DFT results

r2SCAN meta-GGA run on InGaZnO4 (amorphous, low density, 4.75 g/cm³), Zn atom (bonded to 4 O at 1.88 to 2.13 Å), melt-quench model no. 4, without defects (remark: such values missed their lab check; a learned potential made the glass; the sign means little, as η is near 1) finished: quadrupole coupling C_Q of ⁶⁷Zn = -26.1 MHz, field-gradient asymmetry η = 0.97